Computed values

trigonal MoWS₃Se (space group P3m1) (+2.25% shear deformation between [11̄00] and [112̄0]) was studied in GFN1-xTB (tight binding), where its calculated smallest direct gap equals 1.599 eV. tetragonal Ca₂Rb₂AsSb (space group P4mm) was studied in DFT (LDA), where its formation energy equals -0.87 eV/atom. rhombohedral NiFeBi₂O₆ (space group R3) was studied in PBE+U, where its volume equals 12.8 Å³/atom. Within GFN1-xTB (tight binding), monoclinic Al₃In₂NP₄ (space group Cm) (under biaxial strain of +2% in the (010) plane) is found to have a volume of 21.8 Å³/atom.